formula, symmetry, case, theory, remark, result
monoclinic HfO2, -, "complex of a lanthanum-on-hafnium substitution and an oxygen vacancy defect (LaHf–VO), on the O site with 3 Hf neighbours at a mean 2.08 Å, net spin 0 μB at charge -1 and 1 μB at charge -2", r2SCAN, one charge would lose its carrier to a band; the host also self-traps holes; such values missed their lab check, emission linewidth at 0 K for hole capture by the -2 charge state 0.47 eV
α-quartz SiO2, P3221, "Hf on Si's site next to interstitial H, net spin 0 μB at charge +1 and 1 μB at charge 0", DD-r2SCAN, one charge is never the lowest (negative U); such values missed their lab check, emission FWHM at 0 K for electron capture in charge state +1 0.59 eV; emission linewidth at 0 K for hole capture by the 0 charge state 0.66 eV
4H-SiC, -, "titanium interstitial (Ti_i), net spin 2 μB at charge +2 and 3 μB at charge +1", r2SCAN, such values missed their lab check, emission FWHM at 0 K for electron capture in charge state +2 0.35 eV; emission linewidth at 0 K for hole capture by the +1 charge state 0.39 eV
cubic diamond (C), -, "substitutional osmium (OsC), net spin 1 μB at charge +1 and 0 μB at charge 0", DD-r2SCAN, such values missed their lab check, emission FWHM at 0 K for electron capture in charge state +1 0.17 eV; emission linewidth at 0 K for hole capture by the 0 charge state 0.15 eV
Si, -, "substitutional magnesium (MgSi), net spin 2 μB at charge 0 and 1 μB at charge -1", HISS, the spin is unsure; such values missed their lab check, emission linewidth at 0 K for hole capture by the -1 charge state 0.12 eV
monoclinic ZrO2, -, "rhenium-on-zirconium substitution (ReZr), net spin 2 μB at charge -1 and 1 μB at charge -2, in a metastable form at charge -2", HISS, one charge is never the lowest (negative U); a lower electronic state was found; the host also self-traps holes; such values missed their lab check, emission linewidth at 0 K for hole capture by the -2 charge state 0.52 eV
AlN, -, "nitrogen vacancy defect (VN), net spin 1 μB at charge +2 and 0 μB at charge +1", HISS, such values missed their lab check, emission FWHM at 0 K for electron capture in charge state +2 0.56 eV
beta-Si3N4, -, "complex of antisite silicon on the nitrogen sublattice and a nitrogen vacancy defect (SiN–VN), on the N site with 3 Si neighbours at a mean 1.73 Å and the N site with 3 Si neighbours at a mean 1.74 Å, net spin 1 μB at charge +3 and 0 μB at charge +2", DD-r2SCAN, the pair isn't bound at some charges; such values missed their lab check, emission FWHM at 0 K for electron capture in charge state +3 0.55 eV
zircon-type HfSiO4, -, "oxygen vacancy defect (VO), net spin 1 μB at charge +1 and 0 μB at charge 0", DD-r2SCAN, one charge is never the lowest (negative U); such values missed their lab check, emission FWHM at 0 K for electron capture in charge state +1 0.59 eV; emission linewidth at 0 K for hole capture by the 0 charge state 0.60 eV
beta-Ga2O3, C2/m, "vacancy of Ga, on the Ga site with 4 O neighbours at a mean 1.84 Å, net spin 1 μB at charge -2 and 0 μB at charge -3, in a metastable form at charge -2", r2SCAN, one charge is never the lowest (negative U); such values missed their lab check, emission FWHM at 0 K for electron capture in charge state -2 0.56 eV
α-Al2O3, R-3c, "selenium-on-oxygen substitution (SeO), net spin 0 μB at charge +4 and 1 μB at charge +3", r2SCAN, it has rearranged away from the named sites; one charge is never the lowest (negative U); an unsure charge correction; such values missed their lab check, emission FWHM at 0 K for electron capture in charge state +4 0.67 eV
InGaZnO4, P2/m, "S on O's site, with its cations ordered, on the O site with 1 Ga + 3 In neighbours at a mean 2.15 Å, net spin 1 μB at charge +1 and 0 μB at charge 0, in a metastable form at charge +1", HISS, one charge is never the lowest (negative U); such values missed their lab check, emission FWHM at 0 K for electron capture in charge state +1 0.52 eV
GaN, -, "ruthenium interstitial (Ru_i), net spin 1 μB at charge +1 and 0 μB at charge 0, in a metastable form at charge 0", HISS, one charge is never the lowest (negative U); a lower electronic state was found; such values missed their lab check, emission linewidth at 0 K for hole capture by the 0 charge state 0.39 eV
diamond-cubic Ge, Fd-3m, "S on Ge's site, net spin 0 μB at charge +2 and 1 μB at charge +1", r2SCAN, such values missed their lab check, emission FWHM at 0 K for electron capture in charge state +2 0.05 eV
zinc-blende SiGe, F-43m, "mercury-on-silicon substitution (HgSi), an ordered alloy, net spin 1 μB at charge -1 and 0 μB at charge -2", r2SCAN, less sure for a partly filled level; such values missed their lab check, emission FWHM at 0 K for electron capture in charge state -1 0.08 eV
HfZrO4, Pc, "cobalt-on-hafnium substitution (CoHf), net spin 3 μB at charge -2 and 2 μB at charge -3", DD-r2SCAN, the host also self-traps holes; such values missed their lab check, emission linewidth at 0 K for hole capture by the -3 charge state 0.51 eV